First-principles data

According to DFT (r2SCAN), an In atom (neighbours O at 2.15, 2.18, 2.24 and 2.25 Å; H at 1.74 Å; nearest metal In at 3.18 Å; 1.74 Å from the defect) at two interstitial H from a split H2 (charge 0; as one H on metal and a hydroxyl; the metals nearest to either H are In at 1.7 Å, In at 2.7 Å, In at 2.8 Å, In at 2.9 Å and In at 3.2 Å) in amorphous In₂O₃ (remark: such values missed their lab check, which had only other elements; a learned potential made the glass; includes a lasting rearrangement of the glass) has an indium-115 quadrupolar coupling C_Q of -388 MHz and a η (EFG) of 0.58.

At the DFT (r2SCAN) level, an In atom (bonded to 6 O; 3.77 Å from the defect) at interstitial H (charge -1; as H on metal; nearest metals Ga at 1.7 Å, In at 2.3 Å, Ga at 2.9 Å, Ga at 3.2 Å and In at 3.3 Å) in a-InGaO (In:Ga = 3:1) (remark: such values missed their lab check, which had only other elements; a learned potential made the glass; usually not the lowest form at this charge) shows an indium-115 quadrupolar coupling C_Q of 191 MHz and a η (EFG) of 0.78.

At the DFT (r2SCAN) level, an In atom (bonded to 6 O at 2.13 to 2.25 Å) (the lower in coupling of 2 such) in a-InGaO (In:Ga = 2:1) (defect-free, quenched sample 4) (remark: such values missed their lab check, which had only other elements; a learned potential made the glass) shows an indium-115 quadrupolar coupling C_Q of -70 MHz and a η (EFG) of 0.85.

At the LAK on r2SCAN geometries level, an In atom (bonded to 6 O; 3.59 Å from the defect) at interstitial H (charge -1; as a hydroxyl; nearest metals Ga at 2.4 Å, In at 2.6 Å, Ga at 2.7 Å, Ga at 2.8 Å and Ga at 3.1 Å) in a-InGaO (In:Ga = 1:2) (remark: such values missed their lab check, which had only other elements; a learned potential made the glass; metals trap two of the electrons, and in HSE06 such forms are almost never as stable as charge +1; includes a lasting rearrangement of the glass) shows an indium-115 quadrupolar coupling C_Q of -181 MHz.

At the DFT (r2SCAN) level, an In atom (bonded to 6 O at 2.08 to 2.47 Å) in amorphous In-Ga-Zn-O (In:Ga:Zn = 3:2:1) (defect-free, quenched sample 7) (remark: such values missed their lab check, which had only other elements; a learned potential made the glass) shows an indium-115 quadrupolar coupling C_Q of 229 MHz and a η (EFG) of 0.51.

According to HSE06 on r2SCAN geometries, an In atom (bonded to 5 O at 2.05 to 2.40 Å) in a-InZnO (In:Zn = 2:1) (defect-free, quenched sample 5) (remark: such values missed their lab check, which had only other elements; a learned potential made the glass) has an indium-115 quadrupolar coupling C_Q of 393 MHz.

At the HSE06 on r2SCAN geometries level, an In atom (with a share of the trapped electrons; neighbours O at 2.11, 2.12 and 2.12 Å; nearest metal In at 2.70 Å; 3.25 Å from the defect) at interstitial H (charge -1; as a hydroxyl; nearest metals Ga at 2.4 Å, Ga at 2.5 Å, In at 2.6 Å, Ga at 2.8 Å and In at 3.2 Å) in amorphous In-Ga-Zn-O (In:Ga:Zn = 2:3:1) (remark: such values missed their lab check, which had only other elements; a learned potential made the glass; the structure isn't a minimum in HSE06; metals trap two of the electrons, and in HSE06 such forms are almost never as stable as charge +1) shows an indium-115 quadrupolar coupling C_Q of -223 MHz and a η (EFG) of 0.82.

According to LAK on r2SCAN geometries, an In atom (with a share of the trapped electrons; neighbours O at 2.24, 2.25, 2.29, 2.31 and 2.61 Å; nearest metal Ga at 3.15 Å; 1.74 Å from the defect) at an O vacancy (charge 0; the missing O was bonded to 3 In and 1 Ga; nearest metals In at 1.7 Å, In at 2.0 Å, In at 2.4 Å, Ga at 2.4 Å and Ga at 3.4 Å) in a-InGaO (In:Ga = 1:1) (remark: such values missed their lab check, which had only other elements; a learned potential made the glass) has an indium-115 quadrupolar coupling C_Q of -65 MHz and a η (EFG) of 0.40.

At the DFT (r2SCAN) level, an In atom (bonded to 6 O; 3.82 Å from the defect) (the lower in coupling of 2 such) at an O vacancy (charge 0; the missing O was bonded to 3 In; nearest metals In at 2.3 Å, In at 2.3 Å, In at 2.4 Å, In at 2.8 Å and In at 3.2 Å) in a-InZnO (In:Zn = 5:1) (remark: such values missed their lab check, which had only other elements; a learned potential made the glass) shows an indium-115 quadrupolar coupling C_Q of -277 MHz and a η (EFG) of 0.69.

According to DFT (r2SCAN), an In atom (bonded to 6 O at 2.10 to 2.44 Å) in amorphous In-Ga-Zn-O (In:Ga:Zn = 10:1:1) (defect-free, quenched sample 7) (remark: such values missed their lab check, which had only other elements; a learned potential made the glass; the sign means little, as η is near 1) has an indium-115 quadrupolar coupling C_Q of 139 MHz and a η (EFG) of 0.92.

According to LAK on r2SCAN geometries, an In atom (bonded to 6 O; 3.99 Å from the defect) at interstitial H (charge -1; as a hydroxyl; nearest metals Ga at 2.4 Å, In at 2.7 Å, In at 2.7 Å, In at 2.9 Å and In at 3.1 Å) in amorphous In-Ga-Zn oxide (In:Ga:Zn = 4:1:1) (remark: such values missed their lab check, which had only other elements; a learned potential made the glass; metals trap two of the electrons, and in HSE06 such forms are almost never as stable as charge +1; includes a lasting rearrangement of the glass) has an indium-115 quadrupolar coupling C_Q of 177 MHz.

At the HSE06 on r2SCAN geometries level, an In atom (bonded to 4 O; 3.55 Å from the defect) at an O vacancy (charge +2; the missing O was bonded to 1 In, 1 Ga and 2 Zn; nearest metals Zn at 1.9 Å, Ga at 2.2 Å, In at 2.6 Å, Zn at 2.7 Å and Zn at 3.0 Å) in low-density a-InGaZnO₄ (ρ = 4.75 g/cm³) (remark: such values missed their lab check, which had only other elements; a learned potential made the glass; includes a lasting rearrangement of the glass) shows an indium-115 quadrupolar coupling C_Q of -388 MHz.